DFT results

Pb6ZnSe7 (I4/mmm); HSE06 (remark: doubtful); mh* (harmonic average over directions) 0.253 m0
K2CdThS4 (P2/m); r2SCAN; mh* (harmonic average over directions) 0.847 m0; maximum zone-centre phonon frequency ω_max of the modelled cell 297.4 cm^-1
SbSiTe3 (R-3, #148); rVV10 (remark: doubtful: the gap is so narrow that the bands may be inverted); mh* (harmonic average over directions) 0.233 m0
LiMgP (R-3m, #166); PBEsol; mh* (harmonic average over directions) 0.420 m0; shear modulus (VRH average) 38.86 GPa; polycrystalline Young's modulus (Hill) 93.12 GPa; stiffness matrix element C11 110.5 GPa; stiffness matrix element C12 30.68 GPa